Relaxed structures from a DFT study of a Ge vacancy near the interface of HfO2/SiO2 on Si0.75Ge0.25(001) strained to Si

They can include metastable forms and reference structures, such as a clean host or a free molecule. Learned potentials proposed many of the starting structures, and made any amorphous part.

A periodic cell (Ge43H8Hf66O260Si200, charge -1, net moment 1 μB), relaxed in HSE06:
577
Lattice="10.8885 10.8885 0 -10.8885 10.8885 0 1.0626 -0.3853 38.1647" pbc="T T T"
O -8.034 13.641 0.016
O 2.847 13.643 0.109
O -2.561 19.011 0.141
O -2.567 8.124 0.152
Si -1.41 9.258 0.24
Si -6.842 14.759 0.185
Si -1.407 20.153 0.225
Si 1.597 1.746 0.296
Si 1.996 7.024 0.32
Si -6.806 9.416 0.324
Si 4.074 9.355 0.313
Si 4.049 14.742 0.253
Si 2.005 17.98 0.323
Si -3.671 6.976 0.439
Si 1.599 12.626 0.352
Si -3.679 17.871 0.422
Si -1.687 3.561 0.538
Si -3.438 12.673 0.531
Si 7.538 12.689 0.527
Si -1.794 14.445 0.533
Si 0.257 8.115 1.526
Si 0.248 19.044 1.54
Si 3.083 5.455 1.643
Ge 2.83 10.926 1.56
Ge -8.081 10.981 1.56
Si -5.27 13.681 1.622
Si 5.696 13.66 1.63
Ge -5.299 8.184 1.66
Ge 5.601 8.17 1.67
Si -2.407 10.928 1.663
Si 8.538 10.928 1.67
Si 3.061 16.396 1.652
Ge 0.153 2.761 1.814
Ge -2.553 5.375 1.759
Ge 0.049 13.637 1.773
Ge -2.608 16.276 1.775
Si 4.308 12.248 2.941
Si -0.975 6.683 2.98
Si 1.521 9.506 2.99
Si -9.381 9.565 2.999
Ge 7.032 9.609 2.992
Ge -3.948 9.674 3.012
Si -6.886 12.548 2.951
Ge 1.541 15.1 3.003
Si -1.083 17.677 2.972
Ge 1.967 3.856 3.092
Si -6.56 6.804 3.127
Si 4.346 6.759 3.114
Si -1.063 1.278 3.184
Si -3.953 4.085 3.156
Si -1.143 12.176 3.186
Si -4.03 14.99 3.154
Ge -2.466 8.134 4.342
Ge 2.933 13.615 4.347
Si -2.507 2.696 4.424
Si 0.395 5.3 4.42
Si -7.984 8.22 4.372
Si 2.916 8.164 4.367
Si 5.617 10.921 4.387
Si -5.455 11.099 4.372
Si -2.579 13.604 4.421
Si 0.187 16.394 4.447
Ge -2.484 19.037 4.375
Si -5.233 5.468 4.519
Si 0.249 10.836 4.472
Si -10.522 10.946 4.546
Si 5.513 5.354 4.582
Si 3.974 3.868 5.679
Si 1.589 6.795 5.75
Si 6.992 12.249 5.746
Si 1.56 17.749 5.748
Si -1.098 4.05 5.783
Si -3.838 6.824 5.823
Si 6.985 6.776 5.802
Si -1.154 9.508 5.77
Si 4.281 9.527 5.761
Si -6.639 9.593 5.775
Si 1.584 12.249 5.795
Si -3.971 12.283 5.752
Si -9.08 12.461 5.76
Si -1.18 14.979 5.773
Si 4.259 14.986 5.777
Si -1.103 20.44 5.757
Si -2.452 5.454 7.146
Ge 0.18 8.113 7.142
Si -5.236 8.214 7.137
Ge -2.568 10.888 7.105
Ge 8.37 10.882 7.132
Ge -5.363 13.634 7.118
Si 0.196 13.616 7.144
Ge 5.618 13.598 7.133
Ge 2.9 16.367 7.146
Si 0.261 2.689 7.165
Ge 2.927 5.423 7.157
Si 5.652 8.173 7.16
Si 2.961 10.916 7.153
Si -7.964 10.963 7.178
Si -2.509 16.352 7.166
Ge 0.176 19.042 7.171
Si -1.137 1.359 8.518
Ge -3.878 4.112 8.522
Si -6.571 6.823 8.515
Si 4.315 6.792 8.531
Ge 1.56 9.546 8.52
Si 7.007 9.524 8.543
Ge -9.328 9.57 8.547
Si -1.173 12.248 8.495
Ge -3.934 15.001 8.521
Si 1.532 14.989 8.53
Si 1.529 4.105 8.562
Si -1.164 6.784 8.59
Si -3.891 9.534 8.552
Si -6.598 12.245 8.596
Si 4.291 12.248 8.568
Si -1.18 17.681 8.58
Si 2.94 2.786 9.902
Si -5.258 5.468 9.915
Si 5.621 5.464 9.949
Ge -7.927 8.166 9.943
Si -2.534 8.176 9.923
Ge 2.958 8.155 9.937
Si 8.353 8.177 9.934
Si -5.202 10.908 9.938
Si 0.13 10.878 9.879
Si 5.688 10.904 9.918
Si 11.025 10.881 9.918
Ge -2.554 13.578 9.923
Ge 8.362 13.574 9.938
Si 2.939 13.673 9.878
Si 0.196 16.33 9.933
Si 0.199 5.44 9.958
Si 1.545 1.388 11.127
Si 1.539 12.271 11.099
Si -1.196 4.104 11.28
Si -3.912 6.824 11.263
Si 1.555 6.802 11.325
Si 6.977 6.826 11.274
Si -6.519 9.546 11.28
Si -1.202 9.537 11.333
Si 4.367 9.547 11.267
Si 9.685 9.535 11.347
Si -1.201 14.991 11.257
Si 4.303 14.998 11.327
Si 1.556 17.685 11.312
Si 4.297 4.105 11.356
Si -3.891 12.223 11.392
Si 6.995 12.222 11.383
Ge 0.163 2.649 12.541
Ge -7.938 10.982 12.498
Ge 2.945 10.984 12.482
Ge 0.158 13.533 12.518
Ge -2.571 5.47 12.675
Si 2.97 5.53 12.703
Ge -5.209 8.177 12.74
Si 0.196 8.177 12.669
Ge 5.678 8.185 12.74
Si 5.65 13.615 12.74
Ge -2.564 16.356 12.674
Si 2.972 16.413 12.686
Si 0.199 19.057 12.67
Si -2.555 10.854 12.789
Si 8.328 10.856 12.792
Si -5.235 13.613 12.757
Ge 1.556 4.068 13.879
Si -9.254 9.582 13.864
Si 1.635 9.588 13.859
Ge 1.554 14.949 13.859
Si -1.125 12.196 14.049
Si 4.273 12.216 14.047
Si -1.161 6.843 14.059
Si -6.61 12.211 14.063
Si 9.76 12.196 14.057
Si -3.912 14.987 14.144
Si 6.97 14.985 14.138
Si -1.156 17.727 14.061
Si 4.23 6.91 14.181
Si 4.228 17.791 14.176
Ge -3.859 9.509 14.336
Ge 7.027 9.515 14.339
Si 2.63 2.49 15.222
Si 0.006 5.202 15.212
Si 2.628 13.381 15.214
Si 0.014 16.085 15.207
Si 0.541 0.168 15.287
Si -2.196 2.962 15.301
Si -7.639 8.762 15.336
Si 3.25 8.77 15.334
Si 0.543 11.06 15.283
Si -2.188 13.849 15.301
Si -5.052 5.748 15.437
Si 5.841 5.753 15.44
Si -5.84 10.41 15.378
Si 5.045 10.421 15.371
Si -2.645 7.818 15.62
Si 8.247 7.821 15.62
O 1.556 1.369 15.73
O 1.558 12.259 15.729
O -1.097 4.097 15.777
O -1.083 14.977 15.777
O -3.831 6.735 15.886
O 7.062 6.739 15.89
H 0.757 5.812 16.329
H 0.778 16.686 16.32
O 3.056 3.281 16.576
O -2.729 13.085 16.645
O 8.149 13.092 16.646
O 3.051 14.177 16.566
O 0.299 10.243 16.692
O 0.303 21.128 16.697
O 2.475 8.654 16.811
H -5.598 10.83 16.789
H 5.278 10.856 16.779
O 2.477 19.534 16.815
O 5.129 5.385 16.863
O 5.129 16.268 16.861
O -1.996 8.058 17.119
O -1.99 18.951 17.117
Si 1.274 9.362 17.661
Si 1.279 20.248 17.664
Si 2.585 3.373 18.114
Si -3.029 13.595 18.145
Si 2.583 14.262 18.107
O -4.423 14.413 18.07
O 6.464 14.415 18.085
O 1.067 3.977 18.233
O -0.849 5.91 18.175
Si 7.857 13.597 18.15
O 1.065 14.864 18.231
O -0.846 16.799 18.168
Si 5.312 4.636 18.269
Si 5.308 15.526 18.271
Si -1.099 7.498 18.354
O 0.33 8.251 18.362
Si -1.096 18.387 18.353
O 0.333 19.139 18.368
O -1.667 3.467 18.633
O -1.669 14.359 18.632
O 2.662 12.79 18.741
O 3.822 4.21 18.78
Si -0.389 4.482 18.802
O -8.928 10.26 18.826
O 1.953 10.261 18.826
O -8.226 12.792 18.753
O 3.818 15.097 18.777
Si -0.39 15.372 18.799
O -3.408 12.372 19.108
O 7.481 12.369 19.108
O -4.959 5.566 19.448
O 5.94 5.559 19.446
Si -8.838 11.635 19.675
Si 2.051 11.638 19.671
O -1.867 7.749 19.791
O -1.867 18.634 19.789
O 0.545 1.246 20.046
O 0.547 12.142 20.047
O -4.23 10.071 20.133
O 6.654 10.07 20.134
O -0.179 4.703 20.378
Si -3.363 11.431 20.404
Si 7.522 11.429 20.405
O -0.18 15.595 20.375
O -1.774 11.133 20.625
O 9.11 11.129 20.626
Si -4.52 5.182 20.96
O -7.979 11.458 21.027
O 2.912 11.463 21.021
Si -4.517 16.069 20.961
Si -0.51 1.017 21.219
O -3.08 4.529 21.246
Si -0.507 11.91 21.22
O -3.078 15.416 21.252
Si -1.699 7.98 21.387
Si -1.697 18.868 21.384
Hf -4.9 8.789 21.451
Hf 5.989 8.789 21.454
O -5.625 15.049 21.596
O 5.264 15.048 21.596
O -4.527 6.652 21.664
O 6.364 6.652 21.662
O 3.234 5.76 21.834
O -0.545 8.94 21.793
O -3.836 12.1 21.787
O 7.05 12.1 21.789
O 3.236 16.649 21.834
O -0.54 19.827 21.785
Hf -1.189 4.454 21.985
O -6.743 8.227 22.049
O 4.144 8.227 22.04
Hf -1.185 15.344 21.985
O -0.866 2.402 22.06
O -0.862 13.293 22.062
O -1.583 6.565 22.229
O -3.05 8.548 22.198
O 7.843 8.548 22.197
O -1.58 17.454 22.229
O 2.84 3.148 22.333
O 1.549 7.707 22.316
O 2.84 14.036 22.332
O 1.549 18.593 22.317
Si 3.874 4.37 22.355
Si 3.874 15.258 22.356
O 0.15 0.273 22.5
Si 3.008 7.19 22.535
O 0.155 11.164 22.499
Si 3.008 18.077 22.538
O -5.477 10.25 22.735
O 5.411 10.251 22.738
Hf -7.767 11.922 22.933
Hf 3.123 11.924 22.929
O 0.375 4.801 23.31
Hf 0.693 9.236 23.298
O 0.378 15.689 23.313
Hf 0.691 20.122 23.297
O -8.301 9.956 23.446
O 2.592 9.959 23.446
Hf -3.324 6.627 23.485
Hf -3.32 17.517 23.484
Hf -4.319 11.733 23.678
Hf 6.569 11.734 23.68
O -6.009 12.818 23.729
O 4.877 12.817 23.733
O 1.574 1.819 23.882
O 1.579 12.707 23.885
O 3.83 4.6 24.01
O -4.431 5.003 23.989
O 3.829 15.487 24.011
O -4.428 15.894 23.987
Hf -0.462 1.541 24.112
O -2.046 4.861 24.109
Hf -0.459 12.43 24.115
O -2.044 15.749 24.108
O 3.342 7.211 24.206
O -5.018 7.601 24.212
O 5.872 7.604 24.207
O -2.49 12.866 24.162
O 8.395 12.868 24.162
O 3.34 18.097 24.21
Hf 1.832 3.829 24.336
Hf -6.451 9.19 24.286
Hf 4.438 9.193 24.291
Hf 1.834 14.717 24.341
O 0.564 7.827 24.826
O 0.564 18.714 24.826
Hf -0.475 6.031 24.889
O -2.172 7.435 24.941
O -0.252 10.61 24.899
O 10.63 10.609 24.897
Hf -0.474 16.918 24.892
O -2.171 18.323 24.943
O -4.677 10.152 25.052
O 6.213 10.153 25.055
Hf 5.032 5.915 25.152
O -7.186 11.216 25.228
O 3.705 11.214 25.237
Hf -3.4 14.492 25.175
Hf 7.488 14.492 25.179
Hf 5.032 16.801 25.155
O 0.105 3.061 25.419
O 0.109 13.948 25.424
O 1.365 5.482 25.614
O 1.366 16.37 25.618
O -4.325 12.563 25.681
O 6.564 12.563 25.685
Hf -6.362 13.072 25.861
Hf 4.526 13.069 25.869
O 2.704 3.003 26.05
O 2.705 13.893 26.056
O -5.314 14.892 26.091
O 5.573 14.891 26.095
Hf 2.147 7.312 26.174
O -7.189 8.771 26.187
O 3.701 8.769 26.189
Hf 2.148 18.201 26.176
O -4.199 6.262 26.491
O 6.688 6.267 26.491
O 3.745 6.022 26.669
O -2.285 9.764 26.679
O 8.602 9.762 26.683
O 3.745 16.91 26.674
O -1.11 5.995 26.765
O -1.11 16.883 26.768
Hf -2.594 7.575 26.942
Hf 8.294 7.576 26.944
Hf -4.07 10.639 26.912
Hf 6.82 10.642 26.917
O 1.45 0.769 27.015
O 1.276 9.117 27.038
Hf -0.366 10.422 26.955
Hf 10.52 10.425 26.952
O 1.454 11.656 27.024
O 1.273 20.005 27.036
O -2.912 3.749 27.073
Hf -7.877 10.466 27.073
Hf 3.015 10.463 27.079
O -2.91 14.64 27.068
O -0.968 1.452 27.205
O -0.962 12.339 27.206
Hf 0.929 2.707 27.321
Hf 0.933 13.594 27.327
O -6.202 11.784 27.502
O 4.688 11.783 27.512
O -4.388 8.818 27.721
O 6.497 8.823 27.727
Hf -4.384 4.914 28.061
Hf -4.383 15.805 28.058
O 1.935 6.896 28.229
O -0.919 7.931 28.181
O 1.938 17.787 28.232
O -0.921 18.816 28.185
O -3.633 12.027 28.334
O 7.255 12.026 28.343
O -0.509 3.913 28.358
O -0.508 14.798 28.361
O 2.236 3.78 28.476
Hf -2.021 13.383 28.54
Hf 8.868 13.384 28.546
O 2.236 14.67 28.486
O -5.985 14.571 28.628
O 4.903 14.567 28.635
Hf 3.374 5.463 28.655
O -2.87 6.173 28.705
Hf 3.373 16.353 28.661
O -2.871 17.061 28.707
Hf -0.938 5.855 28.911
Hf -0.938 16.741 28.912
O -5.676 6.394 29.009
O 5.211 6.396 29.008
O -8.125 9.716 29.038
O 2.768 9.712 29.043
O -0.271 10.323 29.033
O 10.613 10.323 29.029
Hf 0.825 8.505 29.143
Hf 0.822 19.392 29.142
Hf -5.299 12.769 29.354
Hf 5.592 12.768 29.369
O 0.907 1.865 29.51
O 0.918 12.753 29.523
Hf -5.119 8.329 29.553
Hf 5.763 8.332 29.558
O -3.593 14.353 29.565
O 7.293 14.351 29.573
O -5.483 10.483 29.801
O 5.402 10.484 29.816
O -7.165 12.396 30.043
O 3.727 12.394 30.061
O 0.17 6.932 30.273
O 0.172 17.813 30.272
Hf 2.343 2.963 30.359
O -1.627 12.752 30.425
O 9.261 12.756 30.431
Hf 2.353 13.854 30.371
O 2.882 5.099 30.534
O -3.51 8.212 30.539
O 7.375 8.216 30.541
O 2.893 15.985 30.544
Hf -7.275 10.367 30.68
Hf 3.608 10.363 30.692
Hf 0 11.368 30.747
Hf 10.883 11.367 30.743
O -1.351 4.649 30.905
O -1.346 15.526 30.92
O 0.892 9.352 31.05
O 0.881 20.236 31.047
O -6.474 8.482 31.054
O 4.411 8.48 31.063
O -5.038 13.374 31.387
O 5.85 13.382 31.409
Hf -2.964 14.123 31.56
Hf 7.924 14.124 31.57
O 1.938 0.838 31.739
O 1.052 3.678 31.821
O 1.943 11.726 31.763
O 1.062 14.564 31.831
Si -0.314 4.493 32.122
Si -3.175 8.403 32.105
Si 7.712 8.399 32.108
Si -0.308 15.371 32.138
O 3.502 3.376 32.209
O 3.508 14.267 32.232
O -3.82 15.805 32.239
O -3.816 4.918 32.259
Hf 0.271 7.862 32.318
Hf 0.269 18.743 32.314
O 2.396 7.205 32.424
O -1.717 7.839 32.361
O -1.012 10.983 32.44
O 9.876 10.983 32.438
O 2.397 18.092 32.42
O -1.72 18.719 32.357
O -3.421 9.946 32.485
O 7.469 9.941 32.497
Hf 2.511 5.178 32.62
Hf 2.516 16.067 32.632
Si -6.066 13.472 32.653
Si 4.828 13.477 32.683
O 0.35 5.805 32.771
O -7.693 9.829 32.848
O -3.079 12.587 32.787
O 7.809 12.584 32.791
O 0.353 16.688 32.78
O -4.381 7.585 32.918
O 6.504 7.58 32.918
O 3.206 9.83 32.865
O -6.645 11.987 32.999
O 4.249 11.993 33.032
O 4.73 5.944 33.104
Hf -6.836 7.948 33.125
Hf 4.053 7.942 33.135
Si -2.479 11.131 33.092
Si 8.411 11.13 33.098
Si -8.158 11.354 33.132
O 4.732 16.838 33.11
O -1.137 3.59 33.225
Si 2.739 11.354 33.155
O -1.116 14.461 33.243
Si -4.509 5.938 33.265
Si 6.378 5.93 33.255
O -5.457 14.18 33.982
O 5.43 14.18 34.022
O 0.287 8.709 34.109
O 0.288 19.597 34.099
O 1.899 0.786 34.434
O 1.916 11.668 34.467
O 2.439 5.195 34.575
O 2.454 16.092 34.589
O -3.708 5.847 34.68
O -2.627 10.949 34.712
O 8.27 10.952 34.719
O -3.699 16.721 34.663
Si -0.915 3.433 34.888
Si -0.907 14.307 34.907
O 3.417 7.595 34.984
O 3.418 18.504 34.976
O 0.613 2.89 35.204
O 0.621 13.761 35.246
O 3.478 2.522 35.439
O -1.267 4.905 35.434
O -1.631 7.457 35.423
O -2.098 13.372 35.427
O 8.789 13.386 35.417
O -1.263 15.784 35.438
O -1.628 18.337 35.406
Si -0.135 8.127 35.547
O 3.488 13.403 35.494
Si -5.786 13.665 35.511
Si -0.136 19.015 35.537
Si 1.944 1.957 35.567
Si -2.408 6.055 35.646
Si 2.439 6.435 35.611
O -4.703 12.438 35.643
Si 1.955 12.83 35.608
Si 5.112 13.66 35.554
Si -2.405 16.936 35.634
Si 2.447 17.343 35.611
Si -3.093 12.117 35.726
Si 7.815 12.12 35.738
O 6.202 12.439 35.681
O 0.934 6.966 35.878
O 0.935 17.856 35.871
O -5.449 14.673 36.739
O -0.069 9.185 36.805
O 5.438 14.65 36.805
O -0.073 20.077 36.788
O 1.848 1.26 37.015
O 2.832 5.851 37.074
O -3.018 5.976 37.144
O 1.873 12.128 37.058
O 2.856 16.792 37.083
O -3.023 16.87 37.127
O -2.799 11.661 37.234
O 8.149 11.671 37.239
H 5.779 9.54 37.263
H -5.101 9.604 37.277
H -0.155 3.605 37.37
H -0.266 14.489 37.364
O 4.039 7.857 38.007
O -6.876 7.952 38.013
